Computed values

We ran r2SCAN+rVV10 on MgInAlS4 [P2/m] and found that its ΔH<sub>f</sub> is -1.19 eV per atom.
When the nickel scandium nitride NiSc<sub>4</sub>N<sub>3</sub> [P4mm, tetragonal] (spin-orbit: if heavy) is calculated with DFT-r2SCAN, the r2SCAN square-wire resistivity ρ (w = 8 nm, T = 300 K, any SOC correction included) is 21.9 μΩ-cm.
We ran phonons alone in r2SCAN, at 300 K on YRh2Si2 [I4/mmm] and found that its electronic mean free path ℓ at T = 300 K calculated with r²SCAN is 9.5 nm.
When W<sub>12</sub>Si<sub>23</sub>Bi<sub>4</sub>As [P4/nmm, tetragonal] (gap: HSE06, wavelength: 365, period: 100, width: 30, height: 150) is calculated with Meep, on r2SCAN, the wire-grid polarizer extinction ratio at 365 nm is 54.0 dB and the optical transmission through the wire-grid polarizer (WGP) at 365 nm is 59 %.